Formula  Space group  Method  Result
antiperovskite Sr3PbO  Pm-3m  HSE06 + SOC  intrinsic carrier density at 300 K 1.4e+18 per cm³; intrinsic carrier density at 600 K 8.4e+18 per cm³; intrinsic carrier density at 900 K 2.1e+19 per cm³
Ni2In-type CaH2  P63/mmc  r²SCAN + SOC  intrinsic carrier density at 600 K 1.1e+15 per cm³; intrinsic carrier density at 900 K 7.4e+16 per cm³